Task: estimate the r²SCAN with spin–orbit coupling result for hole carriers in monoclinic Bi2FInS4 (space group C2/m).
Answer: Seebeck coefficient (1e+18 cm⁻³ doping, 900 K) 806 uV/K, Seebeck coefficient (1e+19 cm⁻³ doping, 900 K) 608 uV/K, Seebeck coefficient (1e+20 cm⁻³ doping, 900 K) 410 uV/K and Seebeck coefficient (1e+21 cm⁻³ doping, 900 K) 218 uV/K